PET-MAD-S 1.6 (machine-learned potential) predicts that Rb4BeP2 (#166) has a polycrystalline shear modulus in the Voigt-Reuss-Hill approximation of 6.97 GPa, an E_Hill of 18.44 GPa, an elastic stiffness constant C11 of 28.24 GPa, an elastic stiffness constant C12 of 13.04 GPa, an elastic stiffness constant C13 of 8.56 GPa and an elastic stiffness constant C33 of 40.36 GPa.

vdW-DF2 gives MnWIr6 (P-6m2) (remark: not the ground state) a calculated VBM–CBM gap of 0.0 eV.

r2SCAN predicts that a substitutional Mn dopant (site 1 of 2) in ST12 germanium (1 in 48) has a total spin moment per cell of 3 μB and a max. atomic spin moment m_s of 3.831 μB.

LDA gives a 2D form of GeSbSe (#12) (2 layers) an electron affinity χ of 4.6 eV.